Calculated properties

According to r²SCAN+rVV10, the band of the rock of CH3 bonded to N (mixed with the bend of OH bonded to two Al; the 2nd highest in wavenumber of 3 such; 2 modes per cell) at the reacting site before the step O-H* + O-SiMe2(NMe2)* → (O)2SiMe2* + HNMe2 (earlier: SiMe2(NMe2)2 binds at O-H and loses NMe2 as HNMe2) on hydroxylated α-Al2O3(0001), with 15.3 bridging OH per nm² (1.4 nm² cell) (remark: such values missed their lab check in r2SCAN+rVV10) has a harmonic wavenumber of the band's lowest mode of 1156 cm-1 and a harmonic wavenumber of the band's highest mode of 1179 cm-1.
At the r²SCAN+rVV10 level, the band of the wag of CH2 bonded to C and O (mixed with the umbrella of CH3 bonded to C; 3 modes per cell) at the reacting site after the step O-H* + Si(OEt)4 → O-Si(OEt)3* + EtOH on amorphous InGaZnO₄ surface model (OH coverage = 6.9 nm⁻²) (simulation cell of 1.2 nm²) (remark: such values missed their lab check in r2SCAN+rVV10; one small patch, and a learned potential made the glass; the product may have lower forms) shows a harmonic wavenumber of the band's lowest mode of 1381 cm-1 and a harmonic wavenumber of the band's highest mode of 1408 cm-1.